Computed values

Al0.5Hf0.5O1.317N0.289 glass / r2SCAN+rVV10 (remark: a learned potential made the glass; this method failed its lab check; its conductivities tend to be low) / Allen-Feldman thermal conductivity (600 K): 1.03 W/(m K)
(Y2O3)0.325(ZrO2)0.397(HfO2)0.278 glass / r2SCAN+rVV10 (remark: a learned potential made the glass; this method failed its lab check; its conductivities tend to be low) / Allen-Feldman thermal conductivity (100 K): 0.465 W/(m K) / Allen-Feldman thermal conductivity (150 K): 0.643 W/(m K) / Allen-Feldman thermal conductivity (200 K): 0.767 W/(m K) / Allen-Feldman thermal conductivity (250 K): 0.851 W/(m K) / Allen-Feldman thermal conductivity (400 K): 0.980 W/(m K) / Allen-Feldman thermal conductivity (500 K): 1.02 W/(m K)
amorphous Ge46In6Se48 / r2SCAN+rVV10 (remark: a learned potential made the glass; this method failed its lab check; its conductivities tend to be low) / Allen-Feldman thermal conductivity (100 K): 0.190 W/(m K) / Allen-Feldman thermal conductivity (150 K): 0.205 W/(m K) / Allen-Feldman thermal conductivity (200 K): 0.211 W/(m K) / Allen-Feldman thermal conductivity (250 K): 0.214 W/(m K) / Allen-Feldman thermal conductivity (400 K): 0.218 W/(m K) / Allen-Feldman thermal conductivity (500 K): 0.219 W/(m K)
(Nb2O5)0.379(SiO2)0.621 glass / r2SCAN+rVV10 (remark: a learned potential made the glass; the cells have voids; this method failed its lab check; its conductivities tend to be low) / Allen-Feldman thermal conductivity (100 K): 0.370 W/(m K) / Allen-Feldman thermal conductivity (150 K): 0.495 W/(m K) / Allen-Feldman thermal conductivity (200 K): 0.580 W/(m K) / Allen-Feldman thermal conductivity (250 K): 0.643 W/(m K) / Allen-Feldman thermal conductivity (400 K): 0.757 W/(m K) / Allen-Feldman thermal conductivity (500 K): 0.798 W/(m K)
amorphous Ge31Sb23Se25Te21 / r2SCAN+rVV10 (remark: a learned potential made the glass; this method failed its lab check; its conductivities tend to be low) / Allen-Feldman thermal conductivity (600 K): 0.170 W/(m K)
Si93N7 glass (at.%, 2.336 g/cc) / r2SCAN+rVV10 (remark: a learned potential made the glass; this method failed its lab check; its conductivities tend to be low) / Allen-Feldman thermal conductivity (100 K): 0.466 W/(m K) / Allen-Feldman thermal conductivity (150 K): 0.618 W/(m K) / Allen-Feldman thermal conductivity (200 K): 0.704 W/(m K) / Allen-Feldman thermal conductivity (250 K): 0.755 W/(m K) / Allen-Feldman thermal conductivity (400 K): 0.822 W/(m K) / Allen-Feldman thermal conductivity (500 K): 0.840 W/(m K)
(Ta2O5)0.385(TiO2)0.462(Bi2O3)0.154 glass / r2SCAN+rVV10 (remark: a learned potential made the glass; this method failed its lab check; its conductivities tend to be low) / Allen-Feldman thermal conductivity (100 K): 0.349 W/(m K) / Allen-Feldman thermal conductivity (150 K): 0.488 W/(m K) / Allen-Feldman thermal conductivity (200 K): 0.592 W/(m K) / Allen-Feldman thermal conductivity (250 K): 0.669 W/(m K) / Allen-Feldman thermal conductivity (400 K): 0.797 W/(m K) / Allen-Feldman thermal conductivity (500 K): 0.838 W/(m K)
C80H20 glass (2.340 g/cc) / r2SCAN+rVV10 (remark: a learned potential made the glass; this method failed its lab check; its conductivities tend to be low) / Allen-Feldman thermal conductivity (100 K): 0.412 W/(m K) / Allen-Feldman thermal conductivity (150 K): 0.742 W/(m K) / Allen-Feldman thermal conductivity (200 K): 1.07 W/(m K) / Allen-Feldman thermal conductivity (250 K): 1.35 W/(m K) / Allen-Feldman thermal conductivity (400 K): 1.97 W/(m K) / Allen-Feldman thermal conductivity (500 K): 2.22 W/(m K)
amorphous Si50Al36Ti14 oxide / r2SCAN+rVV10 (remark: a learned potential made the glass; this method failed its lab check; its conductivities tend to be low) / Allen-Feldman thermal conductivity (600 K): 1.21 W/(m K)
(ZrO2)0.54(La2O3)0.226(Al2O3)0.182(Nb2O5)0.051 glass / r2SCAN+rVV10 (remark: a learned potential made the glass; this method failed its lab check; its conductivities tend to be low) / Allen-Feldman thermal conductivity (600 K): 0.980 W/(m K)
Si46C54 glass (at.%, 2.310 g/cc) / r2SCAN+rVV10 (remark: a learned potential made the glass; this method failed its lab check; its conductivities tend to be low) / Allen-Feldman thermal conductivity (600 K): 1.22 W/(m K)
Al0.57Hf0.43O1.59N0.084 glass / r2SCAN+rVV10 (remark: a learned potential made the glass; this method failed its lab check; its conductivities tend to be low) / Allen-Feldman thermal conductivity (600 K): 1.11 W/(m K)